Co (P6$_3$/mmc), (0001) cleavage through a layer of substitutional Au on Co sites, Γ_Au = 4.78 nm⁻² (1 per 4 primitive 2D cells), cell charge q = 0, cleaved between atomic planes spaced by 1.98 Å by RPBE on rescaled PBEsol geometries (remark: the same calculation in PBEsol missed its lab check) -> E$_{seg}$ per Au atom (bulk → relaxed cleavage surface, negative values weaken cohesion) -1.25 eV, relative change in relaxed work of separation with respect to the pure crystal -24.1 %